Simulation summary

Calculations on an O vacancy decorated with NH near the interface of amorphous HfO<sub>2</sub> on amorphous In<sub>2</sub>O<sub>3</sub> (a-HfO<sub>2</sub> side of interface 1, d = 0.0 Å) with HISS (remark: one site in one model; shallow levels aren't counted; the passivant doesn't stay bonded at the defect; includes a wider rearrangement of the stack; its depth differs with its charge) yield a most stable defect charge state with the Fermi energy at the amorphous In<sub>2</sub>O<sub>3</sub> valence-band edge of 4 e and a stable charge q with the Fermi energy at the amorphous In<sub>2</sub>O<sub>3</sub> conduction-band edge of 0.00 e.